compound; symmetry; method; electronic DOS at the Fermi energy [per eV per atom]
tetragonal Sc3Ga2; P4/mbm; r²SCAN; 0.67
LaPd4In6; P-6m2; r²SCAN; 0.37
Ba6Pd3O; Cmc21; r²SCAN; 0.67
tetragonal ScRh4ZnIn2; P4/mmm; r²SCAN; 0.17
rhombohedral Sr2CuZn6Al; R-3m; r²SCAN; 0.47
Pd5InAl2; I4/mmm; r²SCAN; 0.36
rhombohedral CuMn3Cr8S16; R3m; r²SCAN; 0.24
orthorhombic Y2GaSi3; Imm2; r²SCAN; 0.34
orthorhombic Ba3Pt2Au; Cmmm; r²SCAN; 0.34
Ga5Sn; Cmmm; r²SCAN; 0.35
AlB2-type ScB2; -; r²SCAN; 0.28
hcp Er; -; r²SCAN; 0.85
hexagonal Mg2Ni3Ir; P63/mmc; r²SCAN; 0.47
monoclinic Y3Ag4In2; C2/m; r²SCAN; 0.55
MgZn3Al3; P63/m; r²SCAN; 0.37
orthorhombic TiTa4B6; Cmmm; r²SCAN; 0.18